DFT results

At the r2SCAN meta-GGA level, AlCd2Pt5Si7 (space group R3m) shows a density of 9.29 g/cm³, an energy above competing phases of 17 meV/atom, a cohesive energy of 4.98 eV/atom and a states at Fermi level of 0.26 per eV per atom. At the r2SCAN meta-GGA level, Ti2Lu2O5Se2 (space group R3m) shows a density of 6.56 g/cm³, an energy above competing phases of 207 meV/atom, a cohesive energy of 6.24 eV/atom and a states at Fermi level of 0.08 per eV per atom. At the r2SCAN meta-GGA level, Co2NaSi4 (space group R-3m) shows a density of 3.73 g/cm³, an energy above competing phases of 53 meV/atom, a cohesive energy of 4.46 eV/atom and a states at Fermi level of 0.20 per eV per atom. At the r2SCAN meta-GGA level, MgZn10Al18HfO40 (space group C2/m) shows a density of 4.86 g/cm³, an energy above competing phases of 43 meV/atom and a cohesive energy of 5.72 eV/atom. In the lab, Ti2N (P42/mnm) shows a density of 4.91 g/cm³ (X-ray density). According to r2SCAN meta-GGA, Ti2N (space group P-3m1) has a density of 4.93 g/cm³, a cohesive energy of 6.15 eV/atom and a states at Fermi level of 0.754 per eV per atom. In experiments on AlLi3As2 (orthorhombic CaF2 superstructure, Ibca), the density is 2.99 g/cm³ (pycnometry). According to r2SCAN meta-GGA, AlLi3As2 (space group Cmce) has a density of 3.05 g/cm³, an energy above competing phases of -71 meV/atom and a cohesive energy of 3.17 eV/atom. At the r2SCAN+rVV10 level, W2CsO6F (space group C2) shows a density of 6.44 g/cm³, an energy above competing phases of 0 meV/atom and a cohesive energy of 6.07 eV/atom. At the r2SCAN meta-GGA level, RuGa14SiN16 (space group Cm) shows a density of 6.07 g/cm³, an energy above competing phases of 134 meV/atom and a cohesive energy of 4.51 eV/atom. According to r2SCAN meta-GGA, PtNb (space group P4/mmm) has a density of 14.80 g/cm³, an energy above competing phases of -56 meV/atom, a cohesive energy of 6.77 eV/atom and a states at Fermi level of 0.56 per eV per atom. At the r2SCAN+rVV10 level, ordered In2Se2.5S0.5 (space group C2/m) shows a density of 5.88 g/cm³ and a cohesive energy of 3.35 eV/atom. According to r2SCAN+rVV10, Al2Ba2Se5 (space group Pbca) has a density of 4.67 g/cm³, an energy above competing phases of 5 meV/atom and a cohesive energy of 4.54 eV/atom. According to r2SCAN meta-GGA, CsGa4O4H3F8 (space group Pm) has a density of 4.60 g/cm³, an energy above competing phases of 21 meV/atom and a cohesive energy of 4.22 eV/atom. According to r2SCAN meta-GGA, Ga5In7O18 (space group P-62m) has a density of 6.75 g/cm³, an energy above competing phases of 11 meV/atom and a cohesive energy of 4.68 eV/atom. According to r2SCAN meta-GGA, W3CaLi4O12 (space group P2/c) has a density of 6.21 g/cm³, an energy above competing phases of 28 meV/atom and a cohesive energy of 5.85 eV/atom. At the r2SCAN meta-GGA level, La6Sr2O9 (space group R-3m) shows a density of 5.95 g/cm³, an energy above competing phases of 95 meV/atom, a cohesive energy of 6.26 eV/atom and a states at Fermi level of 0.21 per eV per atom. According to r2SCAN+rVV10, SnCd2Se4 (space group I-4) has a density of 5.55 g/cm³, an energy above competing phases of 13 meV/atom and a cohesive energy of 3.01 eV/atom.